Computed values

At the LAK ΔSCF on r2SCAN geometries level, an O atom (of a hydroxyl; neighbours Zn at 1.94 Å (which has 5 O), In at 2.41 Å (5 O); H at 0.971 Å; 0.97 Å from the defect) at interstitial H (charge -1; as a hydroxyl; nearest metals Zn at 2.3 Å, Ga at 2.3 Å, In at 2.5 Å, Ga at 2.8 Å and In at 2.8 Å) in amorphous InGaZnO4 (cooled at 3 K/ps) (remark: a learned potential made the glass; it may ionize in a larger cell; metals trap two of the electrons, and in HSE06 such forms are almost never as stable as charge +1; without the cell's charged background, about 0.2 eV higher per unit of positive charge) shows a XPS chemical shift ΔEb of the O 1s level relative to its mean in the defect-free film of 0.47 eV.